Computed values

SiO2 on Si0.75Ge0.25(110) biaxially strained to the Si lattice constant, mean line of the regular Ge atoms inside the Si0.75Ge0.25 in a stack by r²SCAN ΔSCF on HSE06 geometries (remark: one small model of the interface) -> difference of the Ge 2p binding energy from that of gaseous GeH4 (the solid's counted from the valence band maximum of Si0.75Ge0.25, and the gas's from the vacuum level) -7.80 eV